DFT results

When a shorted capacitor of polar (Pca21) HfO2 (001) between Mo(110) electrodes (8 cation planes thick, bcc Mo strained to fit the film, abrupt single-domain model, polarization counted from cubic fluorite, with 1/2 O added for each outermost cation at its top interface) is calculated with TASK on r2SCAN+rVV10 geometries (remark: not checked against measurements), the difference in electron barrier height averaged over both contacts (upward minus downward polarisation) is -0.37 eV.